| formula | case | functional | remark | ¹⁷⁷Hf isotropic hyperfine parameter a_iso [MHz] | ¹⁷⁷Hf dipolar HFC A_dip (A∥ = A_iso + 2A_dip) [MHz] |
|---|---|---|---|---|---|
| monoclinic hafnium oxide | Sn-Sn pair (SnHf–SnHf), charge +1, spin 1/2, about C1 symmetry, nucleus: Hf with 7 O at 2.03 to 2.21 Å, 2.18 Å from the atom with the most spin | DFT-HSE06 | the isotropic part lacks core polarization | -16.4 | -0.68 |